Simulation summary

[LDA] Si2GeSn (P1, no. 1), magnesium on the tin site (MgSn) (next to 4 Si), site fraction 1/8 (remark: doubtful: it includes the strain energy of another functional's geometry): substitution energy = 0.27 eV
[HSE06] BaZrO3 (I4/mcm, no. 140), yttrium on the zirconium site (YZr), site fraction 1/8 (remark: doubtful: it includes the strain energy of another functional's geometry): substitution energy = 3.92 eV
[HSE06] YPd5Ga (P4/mmm, no. 123), tin on the gallium site (SnGa), site fraction 1/4: substitution energy = 0.03 eV
[HSE06] Ag2CdGeS4 (Pmn21), Bi substituting for Ge, 1 in 4: substitution energy = 1.79 eV